DFT results

Within AM05, LaCuOTe (No. 129) is found to have a computed min. direct gap of 1.08 eV. As measured, it has a band gap of 2.31 eV (298 K, bulk sample). hexagonal InGaO3 (P63/mmc) (on the r2SCAN structure) was studied in HSE06, where its computed min. direct gap equals 3.51 eV. In the lab, InGaO3 (β-Ga2O3 type, C2/m) shows a band gap of 3.3 eV (approximate). Tl3AsSe3 (No. 160) (lattice parameters and atomic positions from r2SCAN+rVV10) was studied in DD-RSH-CAM with spin-orbit coupling, where its computed min. direct gap equals 0.90 eV. In experiments on Tl3AsSe3 (R3m), the band gap is 1.3 eV. Ba2B6O9(OH)4 (P21) (on the r2SCAN structure) was studied in PBE0, where its computed min. direct gap equals 7.99 eV.